{"formula": "InGaZnO4 glass", "case": "reaction Zn-O + H2 → Zn-H + H-O of one molecule with one Zn-O bond, lowest value found among bonds of this type", "xc": "r²SCAN+rVV10", "remark": "barely checked against measurements; a learned potential made the glass; probably about 0.2 eV too low, to judge by coupled cluster on molecules; the search is unsure in glasses with a metal; reducing the cations instead may be far more favourable", "saddle-point energy (isolated molecule + pristine glass taken as zero) [eV]": 0.80}
{"formula": "hydrogenated amorphous Si network (H12Si108) in which 10% of the atoms are H", "case": "reaction Si-H + CH3OH → Si-OCH3 + H2 of one molecule with one Si-H bond, cleaving one typical 1.5 Å bond, attacked Si center with r_Si–H = 1.50 Å and r_Si–Si = 2.33/2.35/2.48 Å, leaving H coordinated by 1 Si", "xc": "rev-vdW-DF2 on r²SCAN+rVV10 geometries", "remark": "barely checked against measurements; a learned potential made the glass; other bonds change too; some cells of the glass have a lower form; probably about 0.2 eV too low, to judge by coupled cluster on molecules; the highest of 2 saddles", "saddle-point energy (isolated molecule + pristine glass taken as zero) [eV]": 2.05}
{"formula": "As2Se3 glass", "case": "reaction As-As + HCl → As-Cl + H-As of one molecule with one As-As bond, at one 2.53 Å bond picked for a low product, with the attacked As bonded to 2 Se and 1 As, and the leaving As to 1 Se and 2 As at angles of 85° and 95° to the bond", "xc": "r²SCAN on r²SCAN+rVV10 geometries", "remark": "barely checked against measurements; a learned potential made the glass; probably about 0.2 eV too low, to judge by coupled cluster on molecules", "saddle-point energy (isolated molecule + pristine glass taken as zero) [eV]": 1.71, "Ea (from the molecule's lowest state next to the bond) [eV]": 1.40}
{"formula": "OSG network (SiCOH) of composition Si30C10O55H30 with a third as many CH3 groups as silicon atoms", "case": "reaction Si-O + H2S → Si-SH + H-O of one molecule with one Si-O bond, one bond chosen as representative, 1.6 Å long, coordination 4 O at the attacked Si and 2 Si at the leaving O, angle at that O 145°", "xc": "r²SCAN+rVV10", "remark": "barely checked against measurements; the glass is a bond-switching model; probably about 0.2 eV too low, to judge by coupled cluster on molecules", "saddle-point energy (isolated molecule + pristine glass taken as zero) [eV]": 2.44, "Ea (from the molecule's lowest state next to the bond) [eV]": 2.77}
{"formula": "In2O3 glass", "case": "reaction In-O + NH3 → In-NH2 + H-O of one molecule with one In-O bond, single representative site, r(In–O) = 2.24 Å, 6 O on the attacked In, 4 In on the leaving O, angles to the bond 99°/100°/103°", "xc": "rev-vdW-DF2 on r²SCAN+rVV10 geometries", "remark": "barely checked against measurements; a learned potential made the glass; other bonds change too; probably about 0.2 eV too low, to judge by coupled cluster on molecules; the search is unsure in glasses with a metal; the attacked bond doesn't fully break; includes a lasting rearrangement of the glass", "saddle-point energy (isolated molecule + pristine glass taken as zero) [eV]": 2.99}
{"formula": "x = 1.5 composition of a-SiOₓ modeled by Si44O66", "case": "reaction Si-Si + H2 → Si-H + H-Si of one molecule with one Si-Si bond, d(Si–Si) = 2.34 Å for a single typical bond, attacked Si: 2 O, 2 Si, leaving Si: 4 Si at 96/97/104° to the bond", "xc": "rev-vdW-DF2 on r²SCAN+rVV10 geometries", "remark": "barely checked against measurements; the glass is a bond-switching model; other bonds change too; probably about 0.2 eV too low, to judge by coupled cluster on molecules", "saddle-point energy (isolated molecule + pristine glass taken as zero) [eV]": 2.28, "Ea (from the molecule's lowest state next to the bond) [eV]": 1.88}
{"formula": "methylated silica glass (SiCOH) with equal numbers of methyl groups and Si atoms (simulation cell Si22C22O33H66)", "case": "reaction Si-CH3 + HBr → Si-Br + CH4 of one molecule with one Si-CH3 bond, at a representative bond of 1.84 Å, the attacked Si has O at 1.63, 1.63 and 1.63 Å and C at 1.84 Å, the leaving C has 3 H and 1 Si at angles of 111°, 111°, 111° to the bond", "xc": "r²SCAN+rVV10", "remark": "barely checked against measurements; the glass is a bond-switching model; probably about 0.2 eV too low, to judge by coupled cluster on molecules", "saddle-point energy (isolated molecule + pristine glass taken as zero) [eV]": 1.58, "Ea (from the molecule's lowest state next to the bond) [eV]": 1.72}
{"formula": "amorphous hydrogenated carbon (a-C:H) containing 36 at.% hydrogen (C96H54 model)", "case": "reaction C=C + HBr → C(Br)-CH of one molecule with one C=C bond, at one 1.34 Å bond picked as typical, with the attacked C bonded to 1 H and 2 C, and the double bond's other C to 3 C at angles of 114° and 123° to the bond", "xc": "r²SCAN+rVV10", "remark": "barely checked against measurements; the glass is a bond-switching model; probably about 0.2 eV too low, to judge by coupled cluster on molecules; the highest of 2 saddles", "saddle-point energy (isolated molecule + pristine glass taken as zero) [eV]": 1.59}